Calculated properties

HSE06 on r2SCAN geometries gives an O atom (bonded to 1 In, 1 Ga and 2 Zn at 1.84 to 2.28 Å) in amorphous InGaZnO4 of low density (5.53 g/cm³) (defect-free, quenched sample 8) (remark: such values missed their lab check; a learned potential made the glass) a quadrupole coupling C_Q of ¹⁷O of -2.80 MHz.
DFT-PBEsol predicts that the Σ17 (410)[001] symmetric tilt grain boundary in rutile TiO2 (remark: from thin grains and few k-points, so it can be tenths of an eV off; the two grains' band edges are offset, which narrows the gap; may depend on the cell's size) has a highest occupied level relative to the bulk valence band maximum of -0.14 eV and a lowest empty level relative to the bulk conduction band minimum of 0.08 eV.
r2SCAN on HSE06 geometries predicts that Au on Si's site in alpha-quartz SiO2 (P3221) (charge -2, spin 1/2, about C1 symmetry, nucleus: O with 1 Si at 1.55 Å and 1 Au at 2.38 Å, 2.38 Å from the atom with the most spin) has a quadrupole coupling eQVzz/h of ¹⁷O of -2.48 MHz and a net spin on the atom (in its Voronoi cell) of 0.069 electrons.
r2SCAN+rVV10 gives pseudomorphic Re/θ-TaN(0001) with a clean, Ta-terminated substrate (2 monolayers) (remark: the slab's magnetism may be an artefact) a work function of 4.91 eV, a shortest distance from the first layer to substrate Ta of 2.73 Å, a Bader charge per atom of the first layer of -0.26 e, a magnitude of the top layer's Hirshfeld spin moment per atom of 0.00 μB and a top layer's d-band centre relative to the Fermi level of -0.44 eV.
TASK predicts that Ag2SrSi2 (I4/mmm) (remark: not checked against measurements) has a Fermi surface area summed over both spins of 19.8 Å⁻², a mean Fermi velocity of 9.64 ×10⁵ m/s and a density of states at the Fermi level of 0.261 states/(eV atom).
r2SCAN+rVV10 gives wurtzite AlN with 12.5% Ca and 12.5% Si on the cation sublattice (stress-free, one quasi-random Al36Ca6Si6N48 cell, uniform polarization reversal through the layered hexagonal structure) a mean travel of the anions relative to the cations of 1.182 Å and an effective charge of an anion over its travel of -3.00 e.
DFT-HSE06 gives Y2Ir3Si5 (Ibam) (r2SCAN structure, axes c < a < b) a ballistic conductance per area (across the (111) plane) of 0.273 ×10¹⁵ S/m².
r2SCAN+rVV10 predicts that In single atom on a free-standing 1H-WSe2 monolayer with a single O-for-Se substitution in the top Se layer (where it lands from above) (remark: the spin state depends on the k-mesh) has a Hirshfeld moment of In of 0.00 μB and a net spin moment of 1 μB.
optB88-vdW//rev-vdW-DF2 predicts that MoOBr adsorbed on the Mo(111) surface (remark: the same calculation in rev-vdW-DF2 missed its lab check on binding energies) has a harmonic free energy of adsorption at 10 Pa (200 °C) of -5.39 eV, a harmonic free energy of adsorption at 10 Pa (300 °C) of -5.09 eV and a harmonic free energy of adsorption at 10 Pa (400 °C) of -4.80 eV.
DFT-r2SCAN gives O vacancy near the amorphous HfO2/amorphous SiO2 interface (0.8 Å into the amorphous SiO2 from interface 1, total charge +1, reaction: H in the O vacancy → the vacancy + H on a nearby anion) (remark: one path at one site in one model; only H's modes are counted; not checked against measurements) a zero-point correction to the forward barrier (with hydrogen) of -0.100 eV, a zero-point correction to the forward barrier (with deuterium) of -0.071 eV, a zero-point correction to the reverse barrier (with hydrogen) of -0.157 eV, a zero-point correction to the reverse barrier (with deuterium) of -0.111 eV, a zero-point correction to the reaction energy (with hydrogen) of 0.057 eV and a zero-point correction to the reaction energy (with deuterium) of 0.040 eV.
DFT-r2SCAN gives a Zn atom (with a share of the trapped electrons; neighbours O at 1.91, 1.98 and 2.08 Å; nearest metal Zn at 2.61 Å; 4.59 Å from the defect) at interstitial H (charge -1; as a hydroxyl; nearest metals In at 2.5 Å, In at 2.6 Å, Zn at 2.6 Å, Zn at 2.8 Å and In at 2.9 Å) in amorphous In-Ga-Zn oxide (In:Ga:Zn = 1:1:2) (remark: such values missed their lab check; a learned potential made the glass; metals trap two of the electrons, and in HSE06 such forms are almost never as stable as charge +1) a quadrupole coupling C_Q of ⁶⁷Zn of 21.5 MHz and a field-gradient asymmetry η of 0.29.
r2SCAN+rVV10//rev-vdW-DF2 predicts that CH3CH2CHCH2(a) → CH3CHCHCH2(a) + H(a) on the Ru(10-11) facet (remark: not checked against measurements) has a reaction energy (each species adsorbed separately) of -0.70 eV.
r2SCAN+rVV10 predicts that a vacuum-separated ZrO2 (011) slab containing 8 cation planes and constructed from the non-centrosymmetric orthorhombic structure (space group Pca2_1) (polar axis c, with 2 H2O taken up on each face and 1 × (H⁺ taken off on the positive face and H⁺ added on the negative face) per 38 Å² cell) (remark: not checked against measurements) has a surface stress along the cell's 5.27 Å edge (positive if tensile) of -0.63 N/m, a surface stress perpendicular to the cell's 5.27 Å edge (positive if tensile) of 1.46 N/m and a magnitude of the shear surface stress along the cell's 5.27 Å edge of 0.17 N/m.
optB88-vdW//rev-vdW-DF2 predicts that the (311) facet of nickel disilicide (NiSi2) (Fm-3m) (outer planes as cut: Si/Ni/Si/Si at depths of 0.0/0.4/0.8/1.6 Å) (remark: not checked against measurements; in this method the crystal is unstable against its neighbouring phases) has a surface energy of 1.27 J/m².
DFT-r2SCAN gives interstitial H in alpha-Si3N4 (P31c) a Bader charge of the H atom (defect charge +1) of 0.41 e and a Bader charge of the H atom (defect charge -1) of -0.79 e.
r2SCAN+rVV10 gives the reaction Ga (adatom) + In (top layer) → Ga (top layer) + In (adatom) (an adatom's exchange into the top layer) on bare InN(11-20) surface (1.40 nm² cell) (remark: not checked against measurements) an activation barrier (from an intermediate) of 1.17 eV, a reverse barrier of 2.14 eV and an overall barrier (largest rise from any state to a later one) of 1.17 eV.